Formula & System & Method & Remark & Result \\
\hline
clean Mo(110) & Ru atom (bonded to 4 O) of intact adsorbed RuO4, adsorbate coverage of 0.89 per nm² & r2SCAN ΔSCF on r2SCAN+rVV10 geometries & not checked against measurements; partly dissociated, with a bond stretched by over 18%; at best metastable, as a reacted form is lower; less sure for a transition metal in a compound & ruthenium 3d5/2 core-electron binding energy shift (ΔCEBE) from Ru bonded to 4 O in gaseous RuO$_4$, after addition of the work function of the surface without adsorbate -9.97 eV; initial-state Ru 3d5/2 binding energy shift (vs. Ru bound to 4 O in gaseous RuO$_4$, work function of the adsorbate-free surface added) -5.81 eV; core-hole screening part of ΔE$_B$(Ru 3d5/2) relative to Ru coordinated by 4 O in RuO$_4$(g), with the adsorbate-free work function Φ added -4.16 eV \\
the aqueous cleavage of the Si-Sn bond of SiH2(OH)-SnH3 (a cluster model of SiGeSn) by HF2⁻ & 3 further explicit waters, etchant at 1 mol/L, direct path with no adduct & PBE0-D3(BJ)/SMD//B3LYP-D4 & this method missed its lab check & Gibbs free energy of association of the separated reactants into the reactant complex at 25 °C 16.2 kJ/mol; Gibbs energy of the first transition state relative to the separated reactants (Si-F forms, Si-Sn breaks and 2 H transfers, 25 °C) 56.7 kJ/mol; Gibbs energy of the first intermediate relative to the separated reactants (with the bond broken and a new group on the center, 25 °C) -7.2 kJ/mol; ΔG(separated reactants → TS2) for Si–F bond formation with transfer of H at 25 °C 12.6 kJ/mol; second-intermediate free energy referenced to the free reactants (bond broken, entering group bonded to the centre, 25 °C) -1.6 kJ/mol; G(Int3) − G(separated reactants) at 25 °C (Int3: bond cleaved, new group on the centre) -10.3 kJ/mol \\